Calculated properties

formula & symmetry & case & method & remark & defect formation energy E^f for a mid-gap Fermi level [eV] \\
\hline
cubic CoP3 & Im-3 & interstitial H, in the growth that favours it most & r²SCAN with HSE06 band edges & further charges may be stable & 2.14 \\
3C-SiC & - & Mo dopant on a Si site, in the growth that favours it most & r²SCAN with HSE06 band edges & - & 3.29 \\
CdGaPS & R3m & Ga vacancy, in the growth that favours it most & r²SCAN with HSE06 band edges & - & 3.12 \\
Cs(NH3)NH2 & Pnma & K on Cs's site, in equilibrium with the phases into which the crystal would decompose & r²SCAN with HSE06 band edges & - & 0.23 \\